{"formula": "freestanding (110)-oriented nonpolar Pbcn Hf₀.₅Zr₀.₅O₂ thin film with a thickness of 4 cation layers", "case": "indices defined for lattice constants 5.0, 5.7, 5.2 Å, hafnium and zirconium occupying alternate planes, double-sided adsorption with 2 H₂O per side in a 39 Å² cell", "xc": "r²SCAN+rVV10", "remark": "this method missed its lab check", "specific surface energy (mean of both faces, relative to the crystal and free H2O at 0 K) [J/m2]": 0.08, "ΔE_ads per H₂O vs. the bare slab (exothermic if negative) [eV]": -2.044}